{"compound": "YBaP₂O₈", "space_group": "#164", "system": "point defect Cl_O (1-fold site), substituted fraction x = 1/24", "method": "HSEsol", "density of states within about 0.4 eV of the Fermi level [states/eV per atom]": 0.473}
{"compound": "Pb2CGe", "space_group": "R3m", "method": "DFT-r2SCAN", "density of states within about 0.4 eV of the Fermi level [states/eV per atom]": 0.244}
{"compound": "Ni₃FeB₂", "space_group": "#5", "system": "point defect Zn_Ni (next to 4 B, 4 Fe and 7 Ni), dopant: Zn, 8.33%", "method": "DFT-HSE06", "density of states within about 0.4 eV of the Fermi level [states/eV per atom]": 0.278, "spin polarisation near the Fermi level [%]": -22.38, "net spin moment of the cell [μB]": 11.64, "largest spin moment on one atom [μB]": 2.962}
{"compound": "Mg₃CaBa₂", "space_group": "#123", "system": "point defect Zr_Ca, dopant: Zr, 25%", "method": "r²SCAN+rVV10", "density of states within about 0.4 eV of the Fermi level [states/eV per atom]": 0.923}
{"compound": "Ga4NP2Sb", "space_group": "Pmm2", "system": "Se substituting for Sb, 1 in 4", "method": "DFT-PBEsol", "density of states within about 0.4 eV of the Fermi level [states/eV per atom]": 0.141}
{"compound": "Al₉Co₂Y₃", "space_group": "#71", "method": "DFT-PBEsol", "density of states within about 0.4 eV of the Fermi level [states/eV per atom]": 0.426}
{"compound": "PtCaAs", "space_group": "#187", "system": "neutral point defect Pt_As, 24-atom host supercell", "method": "DFT-r2SCAN", "density of states within about 0.4 eV of the Fermi level [states/eV per atom]": 0.467}
{"compound": "α-TiO", "method": "optB86b-vdW", "remark": "doubtful: the average over energy may be far from the value at the Fermi level itself, and can even change the other way", "density of states within about 0.4 eV of the Fermi level [states/eV per atom]": 0.447}
{"compound": "calcite-type TiBO₃", "space_group": "#167", "system": "point defect Mn_Ti, substituted fraction x = 1/8", "method": "DFT-r2SCAN", "remark": "doubtful: the cells may differ in a second way, such as a distortion that only some of them made, so their differences needn't come from the stated change", "density of states within about 0.4 eV of the Fermi level [states/eV per atom]": 0.228}
{"compound": "Zn₃AuNiPtZr₃", "space_group": "#143", "system": "neutral point defect Au_Zn, 27-atom host supercell", "method": "r²SCAN+SOC", "density of states within about 0.4 eV of the Fermi level [states/eV per atom]": 0.570}
{"compound": "Pd₅Hf₃", "space_group": "#123", "method": "r²SCAN+rVV10", "density of states within about 0.4 eV of the Fermi level [states/eV per atom]": 0.498}
{"compound": "InAuCuBi", "space_group": "P3m1", "system": "neutral C interstitial, 36-atom cell", "method": "r²SCAN-L", "density of states within about 0.4 eV of the Fermi level [states/eV per atom]": 0.373}
{"compound": "Ti₃N", "space_group": "#182", "method": "DFT-r2SCAN", "remark": "doubtful: the average over energy may be far from the value at the Fermi level itself, and can even change the other way", "density of states within about 0.4 eV of the Fermi level [states/eV per atom]": 0.639}
{"compound": "La₃Te₂S", "space_group": "#164", "system": "neutral point defect V_La (next to 6 Te), 24-atom host supercell", "method": "DFT (LDA)", "density of states within about 0.4 eV of the Fermi level [states/eV per atom]": 0.587}
{"compound": "AlGa₂AgLa", "space_group": "#119", "method": "DFT-PBEsol", "density of states within about 0.4 eV of the Fermi level [states/eV per atom]": 0.275}
{"compound": "Mo₃TaGe₄Si₄", "space_group": "#6", "system": "point defect Ga_Si (next to 3 Ge, 3 Mo, 2 Si and 1 Ta), dopant: Ga, 12.5%", "method": "DFT-r2SCAN", "density of states within about 0.4 eV of the Fermi level [states/eV per atom]": 0.290}
{"compound": "lanthanum iridium zinc boride (LaIr2Zn2B)", "space_group": "P4/mmm, tetragonal", "system": "neutral antisite zinc on the boron sublattice, supercell of 24 atoms", "method": "DFT-PBEsol", "density of states within about 0.4 eV of the Fermi level [states/eV per atom]": 0.332}
{"compound": "Ag₂Au₆Ge", "space_group": "#65", "system": "neutral point defect Ag_Au (next to 2 Ag, 7 Au and 2 Ge), 27-atom host supercell", "method": "r²SCAN+SOC", "remark": "doubtful: the cells may differ in a second way, such as a distortion that only some of them made, so their differences needn't come from the stated change", "density of states within about 0.4 eV of the Fermi level [states/eV per atom]": 0.305}
{"compound": "BiRh₂MgO₆", "space_group": "#146", "method": "DFT-HSE06", "density of states within about 0.4 eV of the Fermi level [states/eV per atom]": 0.239}
{"compound": "NiCoHfSi₃", "space_group": "#160", "system": "point defect Pt_Ni, substituted fraction x = 1/4", "method": "AM05", "remark": "doubtful: the average over energy may be far from the value at the Fermi level itself, and can even change the other way", "density of states within about 0.4 eV of the Fermi level [states/eV per atom]": 0.405}
{"compound": "InLa₂CaO", "space_group": "#10", "system": "point defect Pb_In, substituted fraction x = 1/6", "method": "DFT-r2SCAN", "density of states within about 0.4 eV of the Fermi level [states/eV per atom]": 0.585}
{"compound": "GaV₃C", "space_group": "#63", "system": "point defect B_C, substituted fraction x = 1/6", "method": "DFT-r2SCAN", "density of states within about 0.4 eV of the Fermi level [states/eV per atom]": 0.640}
{"compound": "Cu₄Sc₃Y", "space_group": "#123", "system": "neutral point defect V_Sc (site 2 of 3), 32-atom host supercell", "method": "DFT-HSE06", "density of states within about 0.4 eV of the Fermi level [states/eV per atom]": 0.581}
{"compound": "HfSb₂", "space_group": "#129", "system": "point defect Zr_Hf, substituted fraction x = 1/8", "method": "r²SCAN+SOC", "density of states within about 0.4 eV of the Fermi level [states/eV per atom]": 0.321}
{"compound": "GeSiC", "space_group": "P1", "method": "HISS", "density of states within about 0.4 eV of the Fermi level [states/eV per atom]": 0.096}
{"compound": "Ta2MoSi2C5", "space_group": "P3m1", "system": "neutral Si vacancy (site 2 of 2), 40-atom cell", "method": "DFT-r2SCAN", "density of states within about 0.4 eV of the Fermi level [states/eV per atom]": 0.403}
{"compound": "TaS2", "system": "Bi substituting for S in a sheet, 1 in 24", "method": "optPBE-vdW", "density of states within about 0.4 eV of the Fermi level [states/eV per atom]": 0.360}
{"compound": "In₄FeTi₇N₄", "space_group": "#187", "system": "large pair separation", "method": "rev-vdW-DF2", "density of states within about 0.4 eV of the Fermi level [states/eV per atom]": 0.566, "spin polarisation near the Fermi level [%]": -11.74, "net spin moment of the cell [μB]": 4.8, "largest spin moment on one atom [μB]": 2.239}
{"compound": "skutterudite Pt₄ThGe₁₂", "method": "DFT-PBEsol", "density of states within about 0.4 eV of the Fermi level [states/eV per atom]": 0.446}
{"compound": "Sc6Al2CN", "space_group": "I4/mmm", "system": "Zn substituting for Al, 1 in 6", "method": "DFT-r2SCAN", "density of states within about 0.4 eV of the Fermi level [states/eV per atom]": 0.321}
{"compound": "Fe₃Ti₃AsP₂", "space_group": "#189", "method": "rSCAN", "density of states within about 0.4 eV of the Fermi level [states/eV per atom]": 0.663}
{"compound": "RuO₂", "space_group": "#136", "system": "point defect Pd_Ru, substituted fraction x = 1/8", "method": "optB88-vdW", "density of states within about 0.4 eV of the Fermi level [states/eV per atom]": 0.578}